First-principles data

[DFT-PBE] HfCrTiN3 (space group P3m1) (remark: not the ground state): magnetic moment per atom = 0.31 Bohr magnetons per atom
[DFT (r2SCAN)] Fe2TiO4 (space group I4_1/amd): magnetic moment per atom = 0.00 Bohr magnetons per atom [experiment: Fe2TiO4 (spinel, Fd-3m): saturation moment per atom = 0.0514 μB]
[DFT (r2SCAN)] KLaMn2O6 (space group P4/mmm), ferromagnetic: magnetic moment per atom = 0.60 Bohr magnetons per atom
[DFT (LDA)] RhCo (space group Cmmm): magnetic moment per atom = 0.98 Bohr magnetons per atom
[DFT (r2SCAN)] K4MoPtF12 (space group R-3m): magnetic moment per atom = 0.11 Bohr magnetons per atom
[DFT (LDA)] Mn2Sb (space group P4/nmm), +4.5% [001]/[110] shear strain (remark: not the ground state): magnetic moment per atom = 1.55 Bohr magnetons per atom [experiment: unstrained Mn2Sb (Cu2Sb (C38) type, P4/nmm): saturation moment per atom = 0.624 μB (extrapolated to 0 K, magnetization)]
[DFT-PBE] CrTaNbC3 (space group P3m1): magnetic moment per atom = 0.28 Bohr magnetons per atom
[mBJ] Ni2GeO4 (space group Fd-3m), spins alternating (001) planes: magnetic moment per atom = 0.00 Bohr magnetons per atom
[DFT-PBE] FePt3 (space group P4/mmm), (001) biaxial strain, ε∥ = +2.25%, ε⊥ = 0: magnetic moment per atom = 0.00 Bohr magnetons per atom [experiment: unstrained FePt3 (disordered, Fm-3m): saturation moment per atom = 1 μB (disordered by plastic deformation, 24.9 at.% Fe)]
[HSE06@PBE] alpha-MoCl3 (space group C2/m): magnetic moment per atom = 0.00 Bohr magnetons per atom
[DFT-PBE] Sr2FeVO6 (space group P4/mmm), under 16 GPa: magnetic moment per atom = 0.26 Bohr magnetons per atom
[PBE+U] TiVO4 (space group Cmmm), (100) biaxial strain, ε∥ = -2.4%, ε⊥ = 0: magnetic moment per atom = 0.17 Bohr magnetons per atom
[DFT (r2SCAN)] Na2CeYSe4 (space group C2/m): magnetic moment per atom = 0.12 Bohr magnetons per atom
[hybrid DFT (HSE06)] LaBiFe2O6 (space group R3): magnetic moment per atom = 0.00 Bohr magnetons per atom
[DFT (LDA)] CrSe (space group P63mc): magnetic moment per atom = 2.00 Bohr magnetons per atom
[revTPSS] Li2MnV3O8 (space group R3m), under uniaxial strain of -1.5% in the [0001] direction: magnetic moment per atom = 0.57 Bohr magnetons per atom
[DFT (LDA)] MnFe2Ni (space group P4/mmm), +2% uniaxial strain along [001], other dimensions held (remark: doubtful): magnetic moment per atom = 0.57 Bohr magnetons per atom
[DFT (r2SCAN)] Mn3Pd3AsP2 (space group P-62m): magnetic moment per atom = 1.34 Bohr magnetons per atom
[DFT (r2SCAN)] Ba3NiIrO6 (space group R-3c): magnetic moment per atom = 0.09 Bohr magnetons per atom
[DFT-PBE] MnCuCd2 (space group P4/mmm), (001) biaxial strain, ε∥ = +2.4%, ε⊥ = 0: magnetic moment per atom = 0.96 Bohr magnetons per atom
[DFT-PBE] Hf2Ti3Ni3Ga (space group P6_3/mcm): magnetic moment per atom = 0.00 Bohr magnetons per atom
[HSE03] FeBr3 (space group R-3), (0001) biaxial strain, ε∥ = +2.4%, ε⊥ = 0: magnetic moment per atom = 0.00 Bohr magnetons per atom
[DFT-PBE] NiAs-type CrAs (space group P6_3/mmc): magnetic moment per atom = 1.14 Bohr magnetons per atom [experiment: CrAs (zincblende, F-43m): saturation moment per atom = 1.5 μB (film, 300 K, epitaxial on GaAs(001), field in plane, SQUID magnetometry)]
[SCAN] LuTiAl2O6 (space group P4/mmm), under 2.5 GPa: magnetic moment per atom = 0.10 Bohr magnetons per atom